Computed values

ScOBr (scandium oxybromide) (Pmmn, no. 59) by HLE17 => calculated band gap 3.2 eV
Sr4MgZn3 (I41/amd) by PET-OMAD-S (machine-learned potential) => shear modulus (Hill average) 18.36 GPa, Young's modulus (Hill average) 44.64 GPa, highest zone-centre vibration of the computed cell 182.2 cm⁻¹, energy relative to the P4/mmm order -2.157 meV/atom, Poisson's ratio (Hill average) 0.215, longitudinal speed of sound in a polycrystal 3.549 km/s
Nb₂CuSb₃ (P-4m2, no. 115) by AM05 => density of states within about 0.2 eV of the Fermi level 0.592 states/eV per atom
TaLa₂LiO₆ (P2₁/c, no. 14) by HSE06 => calculated band gap 5.6 eV
Ta2CrRu (P4/mmm) by GGA-PBEsol => bulk modulus 262 GPa
CaAt₂ (calcium astatide) (P-3m1, no. 164), +3% biaxial strain in the (0001) plane by rev-vdW-DF2 => volume 45 Å³ per atom
PuRu (Pm-3m), +2.4% uniaxial strain along [110] by LDA (remark: doubtful) => density of states within about 0.2 eV of the Fermi level 2.545 states/eV per atom, mean Fermi velocity 1.618 10⁵ m/s, spin polarisation near the Fermi level 80.66 %, largest spin moment on one atom 4.413 μB
Co₂TaB₄ (Immm, no. 71) by GGA-PBEsol => bulk modulus 317 GPa